{"formula": "tungsten monocarbide (WC)", "sg": "P6̄m2", "case": "WC-type crystal, [21̄1̄0] shear loading on (0001), cell otherwise free to relax", "xc": "PBEsol", "remark": "the same calculation in r2SCAN missed its lab check; in r2SCAN an instability sets in before the peak", "ideal shear strength (first maximum of the true stress) [GPa]": 46.1}
{"formula": "TaSi2", "sg": "P6222", "case": "Fe migration by the vacancy mechanism, on Ta's site, paired with a vacancy of Ta", "xc": "RPBE on r2SCAN geometries", "remark": "the same calculation in r2SCAN missed its lab check; an upper bound; a lower path may be missing", "activation energy of diffusion at a fixed vacancy concentration [eV]": 4.96}
{"formula": "4H-carborundum", "sg": "P6₃mc", "case": "(B(Si)–Mg(Si)) defect complex, 4H polytype, charge 0, spin 3/2, on the quasi-cubic site of Si and the quasi-cubic site of Si, about C1 symmetry, nucleus: Si with 4 C at 1.88 to 1.90 Å, 1.88 Å from the atom with the most spin", "xc": "PBEsol on HSE06 geometries", "remark": "the ground state is unsure; the isotropic part lacks core polarization", "A_iso(²⁹Si) [MHz]": 8.35, "anisotropic part b of the silicon-29 hyperfine interaction (where A∥ = a + 2b) [MHz]": -0.52}
{"formula": "a-InGaZnO₄ (cooling rate 3 K/ps)", "case": "O atom (bonded to 1 In and 3 Zn; 3.62 Å from the defect) at an O vacancy holding two H (charge 0; as two H on metals; the missing O was bonded to 2 In and 2 Zn; nearest metals In at 2.0 Å, Zn at 2.0 Å, Zn at 2.2 Å, In at 2.7 Å and Ga at 3.3 Å)", "xc": "HSE06 on r2SCAN geometries", "remark": "such values missed their lab check; a learned potential made the glass", "¹⁷O quadrupolar coupling constant C_Q [MHz]": 1.45}
{"formula": "amorphous In-Ga-Zn-O (In:Ga:Zn = 4:1:1)", "case": "O atom (bonded to 4 In at 2.17 to 2.34 Å), undefected host, quenched structure no. 6", "xc": "LAK on r2SCAN geometries", "remark": "such values missed their lab check; a learned potential made the glass", "¹⁷O quadrupolar coupling constant C_Q [MHz]": -2.52}
{"formula": "aqueous conversion of [Ce(C5H7O2)2(H2O)4]⁺ (square antiprismatic, doublet, ligand bound by 4 carbonyl O) to [Ce(C5H7O2)2(H2O)3]⁺ (capped octahedral, doublet, ligand bound by 4 carbonyl O)", "case": "balanced by liquid water; ligand, in any protonation state: acetylacetonate", "xc": "r2SCAN-D4/SMD//B3LYP-D4 with no outer waters", "remark": "not checked against measurements; Ce's f orbital was held fixed, which can move it by several kJ/mol", "standard Gibbs free energy change at 25 °C [kJ mol⁻¹]": 5.5}
{"formula": "the gas-phase ligand exchange SnH3Cl + AlH3 → SnH4 + AlH2Cl", "xc": "CCSD(T)//ωB97X-D3(BJ)", "remark": "not checked against measurements; its basis overbinds saddles with such heavy atoms, so the barrier is probably too low", "Δ‡H at 298 K (singlet PES, referenced to separated reactants) [kJ mol⁻¹]": -41.9}
{"formula": "Ga₂(C₃H₇S)₆ in the solid state, C₃H₇S being SMILES CC(C)[S-]", "case": "molecular crystal, s.g. P1̄, 1 formula unit per primitive cell, hypothetical, aluminum-analogue packing, disorder resolved into an ordered model", "xc": "r2SCAN-D4//rev-vdW-DF2", "remark": "the same calculation in rev-vdW-DF2 missed its lab check on differences between like compounds; melting and decomposition are ignored; this method overstates metal-organics' vapor pressures, on average over tenfold", "base-10 logarithm of the vapor pressure in Pa at 25 °C": -4.3, "base-10 logarithm of the vapor pressure in Pa at 125 °C": 1.7, "base-10 logarithm of the vapor pressure in Pa at 175 °C": 3.7, "base-10 logarithm of the vapor pressure in Pa at 225 °C": 5.3, "subl. temp. (VP = 1 mmHg) [K]": 407}
{"formula": "amorphous In-Ga-Zn-O (In:Ga:Zn = 3:2:1)", "case": "O atom (bonded to 2 In and 1 Zn at 1.96 to 2.12 Å), undefected host, quenched structure no. 3", "xc": "r2SCAN with semicore states", "remark": "such values missed their lab check; a learned potential made the glass", "¹⁷O quadrupolar coupling constant C_Q [MHz]": 5.19}
{"formula": "monoclinic hafnium dioxide", "sg": "P2₁/c", "case": "(F(O)–La(Hf)) defect complex, charge +1, spin 1/2, on the O site with 3 Hf at a mean 2.08 Å, about C1 symmetry, nucleus: Hf with 7 O at 2.02 to 2.28 Å, 3.92 Å from the atom with the most spin", "xc": "DD-PBE0 on HSE06 geometries", "remark": "the isotropic part lacks core polarization", "Hf-177 isotropic HFCC [MHz]": 3.97, "¹⁷⁷Hf anisotropic hyperfine parameter b (A∥ = a + 2b) [MHz]": 3.33}
{"formula": "bilayer of ZrSSe (S-Zr-Se from the bottom) on ZrSSe (Se-Zr-S from the bottom) in AcB CbA stacking", "case": "anion positions in capital letters, lowest atomic plane first", "xc": "optB86b-vdW", "remark": "not checked against measurements", "absolute VBM position (referenced to the vacuum above) [eV]": -5.945, "CBM vs. vacuum (top surface) [eV]": -5.496}
{"formula": "amorphous In-Ga-Zn-O (In:Ga:Zn = 1:1:2)", "case": "O atom (neighbours Zn at 1.87 Å (which has 3 O), Zn at 2.06 Å (4 O), In at 2.23 Å (5 O), In at 2.30 Å (5 O); 3.11 Å from the defect) at an O vacancy (charge +2; the missing O was bonded to 2 In and 2 Zn; nearest metals Zn at 2.3 Å, In at 2.3 Å, In at 2.4 Å, Zn at 2.9 Å and Zn at 3.2 Å), spectral broadening 1 eV, measured ZnO peak used as the energy calibration standard", "xc": "r2SCAN with a full core hole", "remark": "not checked against measurements; a learned potential made the glass; includes a lasting rearrangement of the glass", "O K-edge absorption cross section at the 1st of 4 peaks [Mb]": 1.28, "O K-edge absorption cross section at the 2nd of 4 peaks [Mb]": 0.80, "absolute height of the 3rd of 4 oxygen K-edge absorption peaks [Mb]": 0.63, "photoabsorption cross-section σ at O K-edge peak 4 of 4 [Mb]": 0.41}